Task: estimate the PBEsol result for Cd7HgS8 [#8].
Answer: hole mass (harmonic mean over directions) 0.270 m_e

Task: estimate the MACE-MPA-0+D3(BJ) (machine-learned potential) result for Bi3SbTe6 [#6] (+3% (001) biaxial strain).
Answer: volume 34 Å³ per atom